Calculated properties

With SevenNet-l3i5 (machine-learned potential), we obtain for CaGa2SiO6 (Cc) a ΔHf of -2.39 eV per atom.
Calculations on W2Pt2AgAu (Imma) with OFR2 (remark: doubtful: it includes the strain energy of another functional's geometry) yield a ΔHf of -0.13 eV per atom.
With PET-OMAD-S (machine-learned potential), we obtain for Ca10N4SeS3 (P1) a ΔHf of -1.42 eV per atom.
With r2SCAN+rVV10, we obtain for AlCu4Ti5 (P4/mmm) a ΔHf of -0.13 eV per atom.
With RPA@PBEsol, we obtain for SnCoRu2 (F-43m) (remark: doubtful: it includes the strain energy of another functional's geometry) a ΔHf of 0.21 eV per atom.
With HSE06, we obtain for AuP3O8 (C2/m) a ΔHf of -1.85 eV per atom.
With MS2, we obtain for VNa3SSe3 (R3m) (remark: doubtful: it includes the strain energy of another functional's geometry) a ΔHf of -0.95 eV per atom.
Calculations on Pb2CdSnS4 (Imm2) with PBEsol yield a ΔHf of -0.49 eV per atom.
Calculations on CaIrIn (Pnma) with MACE-MPA-0 (machine-learned potential) yield a ΔHf of -0.45 eV per atom.
With r²SCAN, we obtain for In2CS (I-42d) a ΔHf of -0.02 eV per atom.
With MACE-MPA-0 (machine-learned potential), we obtain for PbB2SnO6 (R-3) a ΔHf of -2.14 eV per atom.
Calculations on AuNi5 (P4/mmm) with LDA yield a ΔHf of 0.09 eV per atom.